Calculated properties

We ran r²SCAN ΔSCF on HSE06 geometries on a Si atom (bonded to 1 O at 1.66 Å and 2 C at 1.88 Å; 1.8 Å from the defect's centre; 0.9 Å into the 4H-SiC from the interface at the Si face (0001) of 4H-SiC) at a C vacancy (charge 0; 1.3 Å into the 4H-SiC from the interface at the Si face (0001) of 4H-SiC) in a stack of 4H-SiC/SiO2 heterostructure formed on the polar faces (remark: atoms' shifts narrowly missed their lab check; one small model of the interface; atoms move off their sites; the frozen core made Si's shifts 12% too large in test molecules) and found that its core-level Si 2p binding-energy shift (relative to the mean line inside the 4H-SiC without the defect) is 0.37 eV.
We ran PBEsol ΔSCF on HSE06 geometries on a Si atom (bonded to 1 H at 1.49 Å and 3 Si at 2.31 to 2.53 Å; 3.9 Å from the defect's centre; 0.9 Å into the Si from the interface) at a regular Si-Si bond with added H (charge -1; 0.3 Å into the amorphous SiO2 from the interface) in a stack of SiO2 film on the Si(001) substrate (remark: atoms' shifts narrowly missed their lab check; one small model of the interface; the passivant doesn't stay bonded at the defect; the frozen core made Si's shifts 12% too large in test molecules) and found that its core-level Si 2p binding-energy shift (relative to the mean line inside the Si without the defect) is -0.96 eV, its initial-state part of the Si 2p shift (relative to the mean line inside the Si without the defect) is -1.08 eV and its final-state (screening) part of the Si 2p shift (relative to the mean line inside the Si without the defect) is 0.12 eV.